Q: What does r2SCAN give for an O atom (bonded to 4 Zn; 3.42 Å from the defect) at an O vacancy holding two H (charge 0; as two H on metals; the missing O was bonded to 1 Ga and 3 Zn; nearest metals Zn at 1.6 Å, Ga at 2.0 Å, Zn at 2.2 Å, Zn at 2.3 Å and Ga at 3.3 Å) in amorphous ternary oxide containing gallium and zinc in a mole ratio of 1 to 5 (remark: such values missed their lab check; a learned potential made the glass)?
A: The ¹⁷O C_Q is 1.70 MHz and the asymmetry parameter η of the electric field gradient tensor is 0.80.

Task: estimate the optB88-vdW//rev-vdW-DF2 result for Al(CH3)2Cl* dissociation into Al(CH3)2* and Cl* on Al-terminated RuAl(100) with 16.7 preadsorbed O atoms per nm² (1.07 nm² surface supercell) (remark: the same calculation in rev-vdW-DF2 missed its lab check on clean surfaces' barriers; the surface itself rearranges; the layer rearranges into a lower form than its reference; it may split as it lands; the layer has a lower arrangement that the search missed; counts from the reactant's rearranged layer).
Answer: ETS − EIS, with the adsorbed reactant as initial state 0.23 eV

Q: What does HSE06 give for Ti on Hf's site in HfO2 in Pca21 (charge -1, spin 1/2, about C1 symmetry, nucleus: Ti with 7 O at 2.03 to 2.39 Å, part of the defect and with the most spin) (remark: transition-metal guests' couplings missed their lab check; much of the isotropic part may be the PAW potential's error; the electron may be partly the host's own; the orbital term is left out, and may be large)?
A: The isotropic hyperfine parameter a for ⁴⁷Ti is 44.4 MHz.

Q: What does LAK on r2SCAN geometries give for an O atom (bonded to 1 In, 1 Ga and 1 Zn; to 1 In, 1 Ga and 2 Zn without the defect; 3.91 Å from the defect) at interstitial H (charge +1; as a hydroxyl; nearest metals Ga at 2.3 Å, Ga at 2.6 Å, In at 2.7 Å, Zn at 3.2 Å and In at 3.2 Å) in In-Ga-Zn oxide (amorphous, 4:1:1 metal atomic ratio) (remark: such values missed their lab check; a learned potential made the glass)?
A: The ¹⁷O C_Q is -2.70 MHz.

Q: What does ωB97M-V//r2SCAN+rVV10 give for the ligand transfer F* + GaCl3 → Cl* + GaFCl2, which hands Cl to a top In atom (originally bonded to 3 O and 3 F) on fluorinated (111)-oriented slab of bixbyite In2O3 with 3.4 × 10¹⁴ fluorine atoms per cm² (surface unit cell of 1.78 nm²) (remark: r2SCAN+rVV10 missed its lab check on barriers; a higher saddle may lie on the way)?
A: The TS energy relative to separated reactants is -0.89 eV and the reverse reaction barrier with the products still adsorbed is 1.49 eV.

Q: What does rev-vdW-DF2 give for the elementary step SiH3Cl* → SiH3* + Cl* on RuSi(110) (CsCl structure, Ru/Si termination) precovered with 7.2 Cl nm⁻² (0.97 nm² surface supercell) (remark: this method missed its lab check on clean surfaces' barriers; the layer rearranges into a higher form than its reference, and a lower one may exist; the saddle has no imaginary mode on a rigid slab; the surface itself rearranges)?
A: The ETS − EIS, with the adsorbed reactant as initial state is 0.96 eV.

Q: What does rev-vdW-DF2//r2SCAN+rVV10 give for the ligand transfer F* + AlCl(CH3)2 → Cl* + AlF(CH3)2, which hands Cl to a top Pb atom (originally bonded to 7 F) on PbF2 (β polymorph), (111) surface (surface unit cell of 1.35 nm²) (remark: not checked against measurements)?
A: The ΔE_ads before reaction (negative if bound) is -1.53 eV.

Task: estimate the r2SCAN+rVV10 result for a parallel bilayer of GeI2 sliding from AbC AbC to AbC BcA stacking (site order: bottom to top, uppercase = anion).
Answer: fixed lattice constant (a = a_monolayer) 4.221 Å